{"formula": "CASN", "sg": "Cc", "xc": "r2SCAN", "E_form [eV atom⁻¹]": -1.53}
{"formula": "CrVB₄", "sg": "Immm", "xc": "r2SCAN", "E_form [eV atom⁻¹]": -0.55}
{"formula": "MgIr3", "sg": "I4/mmm", "xc": "r2SCAN", "E_form [eV atom⁻¹]": -0.18}
{"formula": "LuKO₂", "sg": "R-3m", "xc": "r2SCAN", "E_form [eV atom⁻¹]": -3.02}
{"formula": "GaZn₂Se₃Cl", "sg": "P1", "xc": "LDA", "E_form [eV atom⁻¹]": -0.75}
{"formula": "SnAuCa", "sg": "F-43m", "xc": "r2SCAN", "E_form [eV atom⁻¹]": -0.71}
{"formula": "InPt₂La₂", "sg": "P4/mbm", "xc": "r2SCAN", "E_form [eV atom⁻¹]": -1.17}
{"formula": "Ni₃Sr", "sg": "R-3m", "xc": "r2SCAN", "E_form [eV atom⁻¹]": 0.05}
{"formula": "VTi₂B₂C₂", "sg": "R3m", "xc": "r2SCAN", "E_form [eV atom⁻¹]": -0.89}
{"formula": "PtIn2", "sg": "Fm-3m", "xc": "r²SCAN+rVV10", "E_form [eV atom⁻¹]": -0.59}
{"formula": "Hg₂CaSrO₄", "sg": "R-3m", "xc": "LDA", "E_form [eV atom⁻¹]": -1.97}
{"formula": "CoNdSi₃", "sg": "I4mm", "xc": "r2SCAN", "E_form [eV atom⁻¹]": -0.61}